First-principles data

When the reaction O-H* + AlMe3 → O-AlMe2* + CH4 (first ligand exchange) on 4H-SiC(0001), with one OH on each top Si atom (0.98 nm² cell) is calculated with transition-state theory on HSE06-D3(BJ)//r²SCAN+rVV10 (remark: r2SCAN+rVV10 missed its lab check on barriers; a lower path may exist; on the hexagonally stacked one of this polytype's two terraces), the log10 reaction rate (s⁻¹ per free site, from the gas, 1 Torr, 100 °C) is 2.5, the log10 reaction rate (s⁻¹ per free site, from the gas, 1 Torr, 200 °C) is 1.7, the log10 reaction rate (s⁻¹ per free site, from the gas, 1 Torr, 300 °C) is 1.2, the log10 reaction rate (s⁻¹ per free site, from the gas, 1 Torr, 400 °C) is 0.8, the log10 of the rate constant (s⁻¹) for reaction from the adsorbed state at 100 °C is 6.1 and the log10 of the rate constant (s⁻¹) for reaction from the adsorbed state at 200 °C is 7.4.

When an N atom (in C2H6N; bonded to 2 C, and to Ti of the surface) of the adsorbed product of the step W(NtBu)2(NMe2)2 → W(NtBu)2(NMe2)* + NMe2* on pristine TiN (100) facet (coverage 0.86 per nm²) is calculated with RPBE ΔSCF on r²SCAN+rVV10 geometries (remark: its lab check passed, but had no case like this; the product may have lower forms), the N 1s binding energy (referenced to the Fermi level, calibrated to one measured line) is 397.84 eV and the N 1s core-level shift with respect to the substrate line is 0.62 eV.

When a regular Si-Si bond with added 2 Cl near the interface of SiO2 on Si(001) (model 2) (1.9 Å into the Si from interface 1) is calculated with TASK (remark: one site in one model; a metastable level in HSE06; the defect moves or rebonds away from this site; its depth differs with its charge; the same calculation in HSE06 missed its lab check), the ε(0/-1) − E_VBM, Si is 0.95 eV.

When the V_Al–Be_Al pair in AlN (charge -1, spin 3/2, about Cs symmetry, nucleus: Al with 4 N at 1.87 to 1.89 Å, 5.02 Å from the atom with the most spin) is calculated with r²SCAN on HSE06 geometries (remark: a state with opposed spins is lower; the ground state is unsure; the isotropic part lacks core polarization), the isotropic hyperfine parameter a for ²⁷Al is -8.42 MHz and the axial part b of the aluminum-27 hyperfine interaction (A∥ = A_iso + 2b) is 0.38 MHz.

When Ni(CH3N(CH3)CH2CHN(CH3)CH3) adsorbed on Ni/Si-terminated NiSi(010) (axes b < a < c) is calculated with r²SCAN+rVV10//rev-vdW-DF2 (remark: the same calculation in rev-vdW-DF2 missed its lab check), the energy of formation from Ni(s), CH4(g), NH3(g) and H2(g) is 3.80 eV.

When a knocked-on fluorine atom in AlF3 (α-AlF3 structure, bonded to 2 Al, 176-atom cell at 0 K, kicked along [0.76 0.24 -1 0.91], 28° from pointing at a bonded neighbour, on a line that passes 0.7 Å from the F atom 5.0 Å ahead, one trajectory after a recoil of 46.9 eV) is calculated with RPBE on r²SCAN geometries (remark: not checked against measurements), the maximum potential energy along the trajectory relative to the perfect crystal is 29.74 eV.

When IrCl(CO)3 adsorbed on Al/Ir-terminated IrAl(110) precovered with 7.8 H per nm² (1.02 nm² cell) is calculated with RPBE//rev-vdW-DF2 (remark: the same calculation in rev-vdW-DF2 missed its lab check on clean surfaces; a bond is so stretched that an adsorbate may be little more than its pieces; an adsorbed state may be short-lived; it may split as it lands), the shift in adsorption energy vs. the clean surface (positive if weaker) is -0.07 eV.

We ran HISS on Tc on Si's site in β-Si3N4 [P63/m] (net spin 1 μB at charge -2 and 0 μB at charge -3, in a metastable form at charge -3) (remark: one charge is never the lowest (negative U)) and found that its ΔQ (-2/-3) is 3.56 amu^½ Å and its largest atomic displacement between the -2 and -3 charge states is 0.31 Å.